First-principles data

monoclinic HfO2 [P21/c], Si on Hf's site next to interstitial H, charge 0, spin 1/2, about C1 symmetry, nucleus: O with 1 Si at 1.67 Å and 2 Hf at 2.13 to 2.18 Å, 1.67 Å from the atom with the most spin | DD-PBE0 on HSE06 geometries (remark: this charge is never the stable one) | isotropic ¹⁷O HFCC -56.1 MHz | axial component of the ¹⁷O hyperfine tensor, (A∥ − A_iso)/2 -13.0 MHz | quadrupolar coupling constant χ of oxygen-17 -3.01 MHz | Voronoi atomic spin population ρ 0.075 electrons
Si₃N₄ on polar-face GaN, N atom (bonded to 3 Si at 1.81 to 1.83 Å; 4.4 Å from the defect's centre; 2.0 Å into the amorphous Si3N4 from the interface at the N face (000-1) of GaN) at an N vacancy (charge +1; 5.5 Å into the amorphous Si3N4 from the interface at the Ga face (0001) of GaN) in a stack | HSE06 hybrid DFT (remark: one small model of the interface) | IAO-derived net atomic charge q(N) in the ground state -1.10 e
TiN(001)/a-HfO₂/TiN(001) MIM structure with 5.2 added oxygen atoms per nm², Hf atom (bonded to 7 O at 2.07 to 2.38 Å and 1 F at 2.61 Å; bonded to the added F; 3.4 Å into the amorphous HfO2 from the electrode's outer plane) at F on O's site (1.9 Å into the amorphous HfO2 from the electrode's outer plane) in a stack | LAK ΔSCF on r2SCAN geometries (remark: atoms' shifts narrowly missed their lab check; one small model of the interface; the stack has a lower, rebuilt form; a final state screened by an electron from the metal, up to 1 eV under the poorly screened one; the shift's zero is unsure by a few tenths of an eV; the frozen core made Hf's shifts 21% too large in test molecules) | Hf 4f binding energy shift with respect to the average in defect-free amorphous HfO₂ at 3–5.5 Å from the metal 0.68 eV
2H-phase MoTe₂ (P63/mmc) with 3.12% Ta-for-Mo substitution (dopant concentration 4.1×10²⁰ cm⁻³), bulk layered structure, periodically repeated neutral impurities, r2SCAN+rVV10 lattice of the pure host, spin-orbit coupling not included | TASK on r2SCAN+rVV10 geometries (remark: not checked against measurements) | valence-band shift ΔEv relative to the undoped crystal, aligned at the host cores 0.044 eV | Bloch spectral weight of the VB edge 94 % | projection of the VBM state onto Ta 2.8 % | conduction-band shift ΔEc relative to the undoped crystal, aligned at the host cores 0.019 eV | remaining spectral weight at the bottom of the conduction band 98 % | fraction of the conduction band edge state on tantalum 0.6 %
bare Ru(0001), reaction aniline → C6H6N* + H* (by C-H scission), 1.01 nm² cell | optB88-vdW//r2SCAN+rVV10 (remark: r2SCAN+rVV10 missed its lab check on barriers) | energy barrier with respect to the adsorbed state 0.97 eV | transition-state energy referenced to the reactants at infinite separation -1.78 eV
the aqueous cleavage of the B-O bond of B(OH)2-OSi(OH)3 (a cluster model of borosilicate glass) by water (helped by acetic acid), 3 further explicit waters, etchant at 1 mol/L, associative path | r2SCAN-D4/SMD//B3LYP-D4 (remark: this method missed its lab check; the change with temperature is unreliable) | log10 of the Eyring rate constant per bond (s⁻¹) at 80 °C and 1 M etchant 5.3
Ru on the Si site at the (110) twin boundary in MnP-type NiSi, solute concentration per unit boundary area: 2.94 nm⁻² | r2SCAN + Landauer transport (remark: this method missed its lab check on pure metals' clean boundaries; may not be converged) | additional specific resistance due to the solute 0.62 fΩ m² | areal resistance 1.79 fΩ m² | average probability of electron reflection 52.0 % | ballistic Landauer conductance per unit area 0.2905 ×10¹⁵ S/m²
the gas-phase dissociative ionization e⁻ + Si(iPr)Cl2 → SiCl2 + iPr⁺ + 2 e⁻ | B2GP-PLYP-D3(BJ)//ωB97X-D3(BJ) (remark: not checked against measurements) | thermochemical threshold at 0 K 9.12 eV
Lu-doped wurtzite AlN with Lu on 33.3% of cation sites, (0001) thin film under -2% biaxial strain, one quasirandom Al₃₂Lu₁₆N₄₈ supercell | DFT-LDA (remark: not checked against measurements) | a-axis length 3.224 Å | c 5.170 Å
aqueous conversion of [Ti(C4H5NO4)(OH)2(H2O)] (distorted octahedral, singlet, ligand bound by 1 amine N and 2 carboxyl O) to [TiO(C4H5NO4)(H2O)3] (pentagonal bipyramidal, singlet, ligand bound by 1 amine N and 2 carboxyl O), balanced by liquid water; ligand, in any protonation state: iminodiacetate | PBE0-D3(BJ)/SMD//B3LYP-D4 with no outer waters (remark: not checked against measurements) | standard Gibbs energy change (ΔG°, 25 °C) 22.7 kJ/mol
W(C₂H₄)F₅* → WF₅* + C₂H₄* on W(110) | harmonic transition-state theory on r2SCAN+rVV10//rev-vdW-DF2 (remark: the same calculation in rev-vdW-DF2 missed its lab check on barriers; the saddle is mainly another motion than the bond's breaking) | lg(k_rev/s⁻¹) at 300 °C, site-normalised, unit coverages -0.5
hexagonal La₂O₃, complex of an interstitial hydrogen atom and a silicon dopant on a lanthanum site (Hᵢ–Si_La), most favourable atomic arrangement for each defect charge | r2SCAN meta-GGA (remark: not checked against measurements) | (0/-2) charge transition level above the VBM 4.03 eV | linear pressure coefficient of ε(0/-2) − E_VBM 25 meV/GPa | pressure dependence of the (0/-2) level depth below EC, d(EC − ET)/dP -23 meV/GPa
Pca2_1 ZrO₂ (011) slab in vacuum (8 cation layers), polar axis ∥ c, 3 O_ads (peroxide)/38 Å² on each face | LDA on r2SCAN+rVV10 geometries (remark: not checked against measurements; includes the effect of the field from its faces' net charge) | slab energy in excess of the bulk crystal and free O₂ at 0 K, divided by the total area of both surfaces 1.819 J m-2 | E_rel w.r.t. monoclinic P21/c bulk and O₂(g) at 0 K 577.1 meV per cation
adsorbed CH₃CHC on Al/Co-terminated CoAl(110) | RPBE//rev-vdW-DF2 (remark: the same calculation in rev-vdW-DF2 missed its lab check) | formation energy relative to CH₄(g) and H₂(g) 3.14 eV
interstitial F in amorphous In-Ga-Zn oxide (In:Ga:Zn = 10:1:1), charge -1, as a fluoride ion, with F bonded to In at 2.24 Å, Zn at 2.42 Å, In at 2.50 Å, In at 2.64 Å | r2SCAN meta-GGA (remark: a learned potential made the glass) | highest harmonic vibrational frequency of the defect atoms (host fixed) 284 cm⁻¹ | q_Bader of that F -0.82 e
polar orthorhombic (Pca21) Hf₀.₅Zr₀.₅O₂ with La on 6.25% of the cation sites and compensating vacancies on 1.56% of the O sites, coherently strained (001) film, -3% biaxial, disorder represented by one Hf₁₅Zr₁₅La₂O₆₃ quasirandom cell, single ferroelectric domain, 1-axis long, 3-axis parallel to the fluorite-referenced polarization | r2SCAN meta-GGA (remark: not checked against measurements) | elastic modulus C11 420 GPa | elastic modulus C22 361 GPa | elastic modulus C33 396 GPa | elastic modulus C23 155 GPa | elastic modulus C13 147 GPa | elastic modulus C12 188 GPa
the gas-phase reaction SnH3Cl → SnH2 + HCl | ωB97M-V//PBE0-D3(BJ) (remark: not checked against measurements) | reaction enthalpy at 298 K 161.9 kJ/mol | free energy change ΔG for the reaction at 298 K, 1 bar 120 kJ/mol | free energy change ΔG for the reaction at 500 K, 1 bar 92 kJ/mol | free energy change ΔG for the reaction at 700 K, 1 bar 64 kJ/mol
gas-phase dissociative ionization e⁻ + GeMe2I → GeMe2 + I⁺ + 2 e⁻ | B2GP-PLYP-D3(BJ)//ωB97X-D3(BJ) (remark: not checked against measurements; a structure keeps a stray imaginary mode) | thermochemical threshold at 0 K 12.24 eV
zinc-blende SiGe [F-43m], P on Si's site next to a vacancy of Si, an ordered alloy, charge 0, spin 1/2, about C1 symmetry, nucleus: Si with 4 Ge at 2.39 to 2.42 Å, 5.91 Å from the atom with the most spin | HSE06 hybrid DFT (remark: the ground state is unsure; the isotropic part lacks core polarization) | weakest principal silicon-29 hyperfine coupling -11.6 MHz | intermediate-magnitude principal value of the ²⁹Si hyperfine tensor -12.0 MHz | largest-magnitude principal component of A(²⁹Si) -24.1 MHz
hydrolysis of the Ge-Ge bond in GeH(GeH₃)F-GeH₃ (a cluster model of germanium) in aqueous solution, 3 additional explicit water molecules, pure water, associative mechanism | PBE0-D3(BJ)/SMD//B3LYP-D4 (remark: this method missed its lab check; no saddle was found, so a constrained structure stands in for it; in ωB97M-V/SMD it lies below a neighboring minimum, so is no barrier from that side) | activation free energy from the separated reactants to the first transition state (Ge–O bond formation) at 25 °C 21.3 kJ/mol
*CH₄ → *CH₃ + *H over Mo(110) | harmonic transition-state theory on optB88-vdW//rev-vdW-DF2 (remark: the same calculation in rev-vdW-DF2 missed its lab check on barriers) | base-10 logarithm of the forward reaction rate constant in s⁻¹ at 200 °C 2.9 | base-10 logarithm of the forward reaction rate constant in s⁻¹ at 300 °C 4.0 | base-10 logarithm of the forward reaction rate constant in s⁻¹ at 400 °C 4.9 | lg(k_rev/s⁻¹) at 300 °C, site-normalised, unit coverages 0.5 | log10 of the reactive uptake coefficient per gas-surface collision at T = 300 °C -6.9
adatom of Se on free-standing monolayer WSe2 (2H) under 2% biaxial compression | rev-vdW-DF2 (remark: such values missed their lab check) | (0/-1) charge transition level above the VBM 1.68 eV | (0/-1) charge transition level below the CBM -0.13 eV | Fermi-level position of the 0/-1 charge-state transition, with the vacuum level as zero -3.56 eV
an isolated pair of neutral B and Cr atoms, lowest electronic state found, relative to the separate atoms | scalar-relativistic Hartree-Fock (remark: not checked against measurements) | pair interaction energy at an interatomic distance of 0.1 Å 8775.3 eV | pair interaction energy at an interatomic distance of 0.125 Å 6156.9 eV | pair interaction energy at an interatomic distance of 0.15 Å 4533.0 eV | pair interaction energy at an interatomic distance of 0.2 Å 2656.6 eV | pair interaction energy at an interatomic distance of 0.25 Å 1656.5 eV | pair interaction energy at an interatomic distance of 0.3 Å 1086.9 eV
unsupported (0001) slab of corundum-type α-Ga₂O₃ (space group R3̄c) containing 5 cation layers, Miller indices referred to a 5.0 × 5.0 × 13.4 Å cell, clean surface | r2SCAN+rVV10 (remark: not checked against measurements) | E_surf (mean of both faces) 1.5 J m-2 | energy relative to the bulk β (C2/m) phase 403.8 meV per cation | energy of the crystal that it was cut from relative to the bulk β (C2/m) phase -1.3 meV per cation | size of the vacuum-level shift from one face to the other 0.00 eV
InGaZnO₄ [P2/m], cobalt dopant on a gallium site (Co_Ga), Ga and Zn ordered in rows, charge +1, spin 3/2, about Cs symmetry, nucleus: Zn with 4 O at 1.97 to 2.01 Å, 3.36 Å from the atom with the most spin, mean of 2 alike | DD-PBE0 on HSE06 geometries (remark: the ground state is unsure; the isotropic part lacks core polarization) | ⁶⁷Zn Fermi contact parameter a 1.17 MHz | axial hyperfine parameter b(⁶⁷Zn) (where A∥ = a + 2b) 0.38 MHz
amorphous In-Ga oxide (In:Ga = 3:1), O atom (bonded to 4 In; 3.85 Å from the defect) at an O vacancy (charge +2; the missing O was bonded to 2 In and 2 Ga; nearest metals In at 2.2 Å, Ga at 2.4 Å, In at 2.5 Å, Ga at 2.6 Å and Ga at 3.4 Å) | r2SCAN meta-GGA (remark: not checked against measurements; a learned potential made the glass; includes a lasting rearrangement of the glass; without the cell's charged background, about 0.2 eV higher per unit of positive charge; with the core hole its sign may differ) | initial-state O 1s core-level binding energy shift relative to the O average in the defect-free film 0.04 eV | initial-state O 1s core-level binding energy shift relative to the same atom in the defect-free structure 0.03 eV
gas-phase ion-pair formation e⁻ + InCpCl2 → InCl2⁻ + Cp⁺ + e⁻ | PBE0-D3(BJ)//ωB97X-D3(BJ) (remark: not checked against measurements) | thermochemical threshold at 0 K 7.16 eV
the gas-phase reaction Nb2Cl10 → 2 NbCl5 | PBE0-D3(BJ) (remark: not checked against measurements) | enthalpy of dissociation at 298 K 50.8 kJ/mol | molar reaction entropy at 298 K, 1 bar 183 J/(mol K)
wurtzite Al₀.₆₇Sc₀.₃₃N with Mg on 18.8% of the cation sites and compensating vacancies on 6.25% of the N sites, fully relaxed, single Al₂₃Sc₁₆Mg₉N₄₅ SQS | HSE06 hybrid DFT (remark: the same calculation in r2SCAN+rVV10 missed its lab check) | electronic dielectric constant in the basal plane 4.70 | electronic contribution-only relative permittivity ε∞,33, 3 ∥ c 4.98
bixbyite In₂O₃ [Ia3̄], aluminum dopant on an indium site (Al_In), S₆ site of the In sublattice, net charge +2, 1x10^20 defects per cm^3, ignoring scattering by free electrons and holes | r2SCAN + T-matrix and Boltzmann transport (remark: this method missed its lab check on dopants that give free carriers) | average phonon-defect scattering rate at 0.5 THz due to the mass difference only 0.0089 ns⁻¹ | average phonon-defect scattering rate at 1 THz due to the mass difference only 0.13 ns⁻¹ | average phonon-defect scattering rate at 1.5 THz due to the mass difference only 0.64 ns⁻¹ | average phonon-defect scattering rate at 2 THz due to the mass difference only 2.0 ns⁻¹ | average phonon-defect scattering rate at 3 THz due to the mass difference only 16 ns⁻¹ | average phonon-defect scattering rate at 4 THz due to the mass difference only 28 ns⁻¹
aqueous conversion of [Sr(C5H7O2)(H2O)6]⁺ (dodecahedral, singlet, ligand bound by 2 carbonyl O) to [Sr(C5H7O2)(H2O)5]⁺ (pentagonal bipyramidal, singlet, ligand bound by 2 carbonyl O), balanced by liquid water; ligand, in any protonation state: acetylacetonate | LC-ωPBE-D3(BJ)/SMD//B3LYP-D4 with no outer waters (remark: not checked against measurements) | standard Gibbs energy change (ΔG°, 25 °C) 1.1 kJ/mol
anatase-type TiO₂, epitaxial (112) film at +3% misfit strain, C2/c symmetry, undistorted anatase axes with a ≤ b, single-domain state at 0 K, strain held fixed | DFT-LDA (remark: the same calculation in r2SCAN+rVV10 missed its lab check) | out-of-plane εr between E = −1 and +1 MV/cm 43.2 | induced polarization along the film normal at E = 1 MV/cm 3.74 μC/cm² | energy density ∫E dP on charging to 1 MV/cm along the surface normal 1.87 J/cm³